Calculated properties

MoOCl adsorbed on Si-terminated hexagonal MoSi2(10-11); optB88-vdW//rev-vdW-DF2 (remark: the same calculation in rev-vdW-DF2 missed its lab check); ΔE_ads (negative for stable adsorption) -5.43 eV; E_f (vs. Mo(s), HCl(g), H2O(g), H2(g)) -2.26 eV
amorphous-phase InGaZnO4, O atom (bonded to 1 In, 1 Ga and 2 Zn; 2.82 Å from the defect) at an O vacancy holding one H (charge +1; as H on metal; the missing O was bonded to 2 In, 1 Ga and 1 Zn; nearest metals In at 2.0 Å, Zn at 2.1 Å, Ga at 2.2 Å, In at 2.8 Å and Zn at 3.2 Å); LAK on r²SCAN geometries (remark: such values missed their lab check; a learned potential made the glass; the sign means little, as η is near 1); oxygen-17 quadrupolar coupling C_Q -2.48 MHz
a-SiO2 with an OH site density of 4.1 sites/nm², reaction O-H* + MoOCl4 → O-MoOCl3* + HCl, lateral cell area: 1.45 nm²; r²SCAN+rVV10 (remark: not checked against measurements; one patch of a glass that a learned potential made; the slab has a lower form); reaction energy with the products still adsorbed, referenced to the separated reactants -0.47 eV; reaction energy between isolated reactants and isolated products 0.03 eV; energy of the separated products relative to the separated reactants, with surface annealing -0.50 eV; ΔE_des (gaseous product) 0.50 eV
bixbyite Y2O3, V_Y defect, charge +1, spin 1, on the Y site with 6 O at a mean 2.28 Å, about C1 symmetry, nucleus: Y with 6 O at 2.17 to 2.40 Å, 2.4 Å from the atom with the most spin; r²SCAN on HSE06 geometries (remark: the state is in doubt); Voronoi spin population of the atom -0.006 electrons
bilayer of MoSSe (S-Mo-Se from the bottom) on MoSe2 sliding from AbA BaB to AbA CbC stacking, sites labeled bottom to top, uppercase for anions and lowercase for cations, strained to the same lattice parameter; DFT-LDA (remark: not checked against measurements; the LDA lacks long-range dispersion); areal interlayer binding energy with AbA BaB stacking order 13.55 meV Å⁻²
a-InGaO (In:Ga = 1:2), Ga atom (bonded to 4 O; 3.84 Å from the defect) at an O vacancy holding one H (charge -1; as H on metal; the missing O was bonded to 4 In; nearest metals In at 2.0 Å, In at 2.1 Å, In at 2.2 Å, In at 2.8 Å and Ga at 3.3 Å); r2SCAN meta-GGA (remark: not checked against measurements; a learned potential made the glass; metals trap two of the electrons, and in HSE06 such forms are almost never as stable as charge +1; without the cell's charged background, about 0.2 eV higher per unit of positive charge; with the core hole its sign may differ); initial-state ΔBE(Ga 1s) vs. the Ga mean in the defect-free film -0.10 eV; defect-induced initial-state shift in the Ga 1s binding energy of the same atom -0.13 eV
gaseous ZnEt2(NCMe), name: (acetonitrile)diethylzinc; r²SCAN-D4//ωB97X-D3(BJ) (remark: not checked against measurements; the ion is at best metastable; a dipole-bound anion wouldn't show in this basis); adiabatic electron affinity 0.18 eV
the gas-phase dissociation 4-NCC6H4NH2 → C7H4N (SMILES N#Cc1cc[c]cc1) + NH2, parent molecule: 4-aminobenzonitrile; B2GP-PLYP-D3(BJ)//ωB97X-D3(BJ) (remark: not checked against measurements); ΔE_diss(0 K) 4.53 eV